Simulation summary

Within r2SCAN+rVV10, a surface Ir atom (bonded to 9 Ir, and to N of the adsorbate; 1.2 Å below the adsorbate-free surface's top heavy atom) beside intact adsorbed N2H4 on Ir(111) with one fcc-bound O atom per four top-layer Ir atoms (2×2 periodicity) (θ = 0.98 nm⁻²) is found to have a lower end of the Ir–Ir bond-length range of 2.72 Å, a maximum bond distance r_max(Ir–Ir) of 2.75 Å and a substrate–adsorbate bond distance d(Ir–N) of 2.13 Å.